{"compound": "Cd₂SnSe₂Te", "space_group": "P3m1, no. 156", "method": "LDA (VWN)", "density of states within about 0.2 eV of the Fermi energy [states/eV per atom]": 0.142}
{"compound": "ZnHgBr4", "system": "sheet", "method": "PET-OMat-S (machine-learned potential)", "E_f [eV per atom]": -0.75}
{"compound": "indium gallium phosphide (InGaP₂)", "space_group": "P3m1, no. 156", "method": "DFT-PBEsol", "remark": "doubtful: it includes the strain energy of another functional's geometry", "E_f [eV per atom]": -0.27}
{"compound": "Li-Pd-Ga compound LiPdGa₂", "space_group": "Fm3̄m, no. 225", "method": "DFT (LDA)", "remark": "without LO-TO splitting", "highest phonon wavenumber at q = 0 (without LO–TO splitting) [1/cm]": 365}
{"compound": "calcium titanium chromium oxide (Ca₂TiCrO₆)", "space_group": "I4/mmm, no. 139", "method": "PBE+U", "magnetic moment [Bohr magnetons per atom]": 0.00}
{"compound": "MnHgSeTe", "space_group": "P3m1, no. 156", "method": "DFT-PBEsol", "remark": "not the ground state", "E_f [eV per atom]": -0.08}
{"compound": "K2NiF4-type dibarium stannate", "system": "-3% biaxial strain parallel to (110)", "measured": "Ba2SnO4 (I4/mmm): density = 6.4 g/cm³ (nanostructure, experimental, nanocrystalline powder, hydrostatic in toluene); unstrained Ba2SnO4 (I4/mmm): a = 4.13, c = 13.27 Å", "method": "DFT-PBEsol", "unit-cell parameter a [Å]": 4.142, "c-axis length [Å]": 12.77, "crystal density [g/cc]": 6.945, "nearest-neighbor distance averaged over all atoms [Å]": 2.175, "shortest center-to-vertex distance in the Sn coordination polyhedron [Å]": 2.037, "distance from Sn to its farthest first-shell neighbor [Å]": 2.071}
{"compound": "barium bismuth tantalum oxide (Ba₂BiTaO₆)", "space_group": "P4/mmm, no. 123", "method": "DFT-PBE", "density of states within about 0.2 eV of the Fermi energy [states/eV per atom]": 0.083}
{"compound": "GeSi₂N₄", "space_group": "P2₁/m, no. 11", "system": "+1% [001] uniaxial strain, lateral dimensions fixed", "method": "SevenNet-0 (machine-learned potential)", "strain energy per atom [meV/atom]": 1.246, "uniaxial stress σ (positive in tension) [GPa]": 3.537}
{"compound": "AlB₂P₃", "space_group": "P3m1, no. 156", "method": "GLLB-SC", "calculated direct band gap [eV]": 1.958}
{"compound": "Zn₂SeTe", "space_group": "P3m1, no. 156", "measured": "ZnSe0.5Te0.5 (alloy, F-43m): band gap = 2.3 eV", "method": "DFT-PBE", "calculated direct band gap [eV]": 0.433}
{"compound": "tin(IV) sulfide (SnS₂)", "space_group": "P6₃/mmc, no. 194", "method": "PBE+D3(BJ)", "total energy with respect to the P63mc structure [meV/atom]": 277.2}
{"compound": "TaNb3N4", "space_group": "P3m1", "method": "PET-OMAD-S (machine-learned potential)", "average volume per atom [A^3/atom]": 12.8}
{"compound": "cobalt nickel oxide (CoNi₃O₆)", "space_group": "Pm, no. 6", "method": "PBE+U", "highest spin magnetic moment among all atomic sites [μ_B]": 2.140}
{"compound": "SrAlSiH", "space_group": "P3m1, no. 156", "method": "DFT-r2SCAN", "average volume per atom [A^3/atom]": 19.1}
{"compound": "spinel cobalt(II,III) sulfide", "system": "uniaxial strain ε = +0.8% along [001]", "method": "DFT-PBE", "density of states within about 0.4 eV of the Fermi energy [states/eV per atom]": 0.666, "strain energy per atom [meV/atom]": 0.334, "uniaxial stress σ (positive in tension) [GPa]": 1.089}